At the r²SCAN+rVV10 level, the band of the Si-N stretch of NH2 bonded to Si (mixed with the motion of the slab's own bonds; 3 modes per cell) on β-Si3N4(10-10) with surface densities of 4.5 nm⁻² for NH2 and 4.5 nm⁻² for NH (lateral cell size 1.3 nm²) shows a bond length averaged over the stretching bonds of 1.729 Å, an axial component of the bond's Cartesian interatomic force constant of 19.8 eV/Å² and a relative contribution of the named vibration to the band of 52 %.